Compound; Space group; System; Theory; Result; expt.
HoPdGa; Pnma; -; r²SCAN; "plasma energy in r2SCAN 4.01 eV; resistivity at 300 K of a square wire 8 nm wide in r2SCAN 44.4 μΩ cm; phonon-limited resistivity at 77 K by Ziman's formula in r2SCAN 8.50 μΩ cm; Drude lifetime of the electrons at 300 K in r2SCAN 7.4 fs; rise of the phonon-limited resistivity with temperature at 300 K in r2SCAN 0.345 % per K; ratio of the highest to the lowest resistivity by direction in r2SCAN 1.91"; -
LiC6; P63/mmc; -; r²SCAN; "plasma energy in r2SCAN 5.91 eV; resistivity at 300 K of a square wire 8 nm wide in r2SCAN 11.4 μΩ cm; phonon-limited resistivity at 77 K by Ziman's formula in r2SCAN 0.26 μΩ cm; Drude lifetime of the electrons at 300 K in r2SCAN 36.1 fs; rise of the phonon-limited resistivity with temperature at 300 K in r2SCAN 0.635 % per K; ratio of the highest to the lowest resistivity by direction in r2SCAN 7.94"; LiC6 (P6/mmm): plasma energy 5.5 eV (in the basal plane, optical reflectance)
ScTi5N6; C2/m; -; r²SCAN; "plasma energy in r2SCAN 5.71 eV; resistivity at 300 K of a square wire 8 nm wide in r2SCAN 36.0 μΩ cm; phonon-limited resistivity at 77 K by Ziman's formula in r2SCAN 1.87 μΩ cm; Drude lifetime of the electrons at 300 K in r2SCAN 6.2 fs; rise of the phonon-limited resistivity with temperature at 300 K 0.440 % per K; ratio of the highest to the lowest resistivity by direction in r2SCAN 1.32"; -
YTh2H6; Immm; spin-orbit: if heavy; the bands' velocities (r2SCAN, with PBEsol's spin-orbit correction); plasma energy in r2SCAN 3.50 eV; -
fcc Ir; Fm-3m; -; the bands' velocities (r2SCAN, with PBEsol's spin-orbit correction); plasma energy in r2SCAN 10.10 eV; -
LuHf2Be2Ge2; Immm; spin-orbit: if heavy; the bands' velocities (r2SCAN, with PBEsol's spin-orbit correction); plasma energy in r2SCAN 3.92 eV; -
Sc3P2Te; P63/mmc; spin-orbit: if heavy; the bands' velocities (r2SCAN, with PBEsol's spin-orbit correction); plasma energy in r2SCAN 3.04 eV; -
ReB2; R-3m; spin-orbit: if heavy; the bands' velocities (r2SCAN, with PBEsol's spin-orbit correction); plasma energy in r2SCAN 6.43 eV; -
CaMgZn4Al4Ge4; P3m1; -; r²SCAN; "plasma energy in r2SCAN 3.34 eV; resistivity at 300 K of a square wire 8 nm wide in r2SCAN 33.5 μΩ cm; phonon-limited resistivity at 77 K by Ziman's formula in r2SCAN 3.83 μΩ cm; Drude lifetime of the electrons at 300 K in r2SCAN 20.2 fs; rise of the phonon-limited resistivity with temperature at 300 K in r2SCAN 0.359 % per K; ratio of the highest to the lowest resistivity by direction 91.60"; -
orthorhombic CaNbO3; -; -; r²SCAN; "plasma energy in r2SCAN 4.06 eV; resistivity at 300 K of a square wire 8 nm wide in r2SCAN 35.9 μΩ cm; phonon-limited resistivity at 77 K by Ziman's formula 1.58 μΩ cm; Drude lifetime of the electrons at 300 K in r2SCAN 12.4 fs; rise of the phonon-limited resistivity with temperature at 300 K in r2SCAN 0.463 % per K; ratio of the highest to the lowest resistivity by direction in r2SCAN 1.25"; -
ε-Ag3Sn; Pmmn; -; the bands' velocities (r2SCAN, with PBEsol's spin-orbit correction); plasma energy in r2SCAN 6.52 eV; -
Ta3C2N; R-3m; spin-orbit: if heavy; the bands' velocities (r2SCAN, with PBEsol's spin-orbit correction); plasma energy in r2SCAN 3.11 eV; -
HfZrAsTe; R3m; spin-orbit: if heavy; the bands' velocities (r2SCAN, with PBEsol's spin-orbit correction); plasma energy in r2SCAN 4.33 eV; -
RhSn; Pnma; -; the bands' velocities (r2SCAN, with PBEsol's spin-orbit correction); plasma energy in r2SCAN 5.15 eV; -
Cu2ZnGaTe4; I-42m; spin-orbit: if heavy; the bands' velocities (r2SCAN, with PBEsol's spin-orbit correction); plasma energy in r2SCAN 2.77 eV; -
C14 TmOs2; -; -; r²SCAN; "plasma energy in r2SCAN 4.07 eV; resistivity at 300 K of a square wire 8 nm wide in r2SCAN 58.4 μΩ cm; phonon-limited resistivity at 77 K by Ziman's formula in r2SCAN 15.74 μΩ cm; Drude lifetime of the electrons at 300 K in r2SCAN 3.7 fs; rise of the phonon-limited resistivity with temperature at 300 K in r2SCAN 0.348 % per K; ratio of the highest to the lowest resistivity by direction 2.01"; -